Simulation summary

formula, system, functional, remark, result
Ga dangling bond with three N back-bonds and added OH near the SiO2 interface on the polar faces of GaN, "SiO2/GaN interface 1, gallium-polar (0001) orientation of the GaN, 0.6 Å into the GaN", hybrid DFT (HSE06), one site in one model; a metastable level; a lower structure may be missing; the passivant also bonds to other atoms; its depth differs with its charge; this method missed its lab check, transition level above valence band of GaN (+2/+1) 0.00 eV
O on N's site with added H near the interface of Si3N4 on the polar faces of GaN, "Si3N4/GaN interface 1, gallium-polar (0001) orientation of the GaN, 1.4 Å into the GaN", TASK, one site in one model; one charge is only metastable; includes a wider rearrangement of the stack; its depth differs with its charge; the same calculation in HSE06 missed its lab check, transition level above valence band of GaN (+2/+1) 4.27 eV
a Ga vacancy near the interface of pseudomorphic Al0.25Ga0.75N on GaN(0001), "6.2 Å into the GaN from interface 1, the Ga face, (0001), of GaN against Al0.25Ga0.75N, at a site bonded to 4 N", hybrid DFT (HSE06), one site in one model; the defect moves or rebonds away from this site; this method missed its lab check, transition level above valence band of GaN (+4/+3) 0.09 eV; transition level below conduction band of GaN (+4/+3) 3.12 eV; transition level above valence band of Al0.25Ga0.75N (+4/+3) 0.36 eV; transition level below conduction band of Al0.25Ga0.75N (+4/+3) 3.35 eV; transition level above valence band of GaN (+3/0) 0.86 eV; transition level below conduction band of GaN (+3/0) 2.35 eV
missing N atom near the interface of a HfO2 film on GaN(0001), "3.5 Å inside GaN from its N-polar (000-1) interface with HfO2 (interface 2), bonded to 4 Ga", hybrid DFT (HSE06), one site in one model; one charge is only metastable; this method missed its lab check, transition level above valence band of GaN (+1/0) 3.27 eV; transition level below conduction band of GaN (+1/0) -0.06 eV; transition level above valence band of amorphous HfO2 (+1/0) 3.92 eV; transition level below conduction band of amorphous HfO2 (+1/0) 1.64 eV
an O vacancy with 2 N in place of 2 O beside it near the interface of Al2O3 on GaN(0001), "0.8 Å into the amorphous Al2O3 from interface 1, the Ga face, (0001), of GaN against Al2O3", TASK, one site in one model; the glass itself may hold the carrier; involves a charge at which two N have bonded as N2 or its anion; the defect moves or rebonds away from this site; includes a wider rearrangement of the stack; the same calculation in HSE06 missed its lab check, transition level above valence band of GaN (+4/+3) 0.46 eV; transition level above valence band of GaN (+3/0) 0.31 eV
an N vacancy near the interface of Al2SiO5 on GaN(0001), "0.8 Å into the GaN from interface 2, the N face, (000-1), of GaN against Al2SiO5, at a site bonded to 3 Ga + 1 Si", HISS, one site in one model; one charge is only metastable; the same calculation in HSE06 missed its lab check, transition level above valence band of GaN (-1/-2) 4.66 eV
N vacancy near the interface of Al0.5Ga0.5N strained in-plane to the GaN(0001) lattice, "interface 1: Ga-polar GaN(0001) in contact with Al0.5Ga0.5N, site 3.5 Å into Al0.5Ga0.5N with 2 Al and 2 Ga neighbours", HISS, one site in one model; the same calculation in HSE06 missed its lab check, transition level above valence band of GaN (+3/+1) 1.08 eV; transition level above valence band of GaN (+1/0) 3.83 eV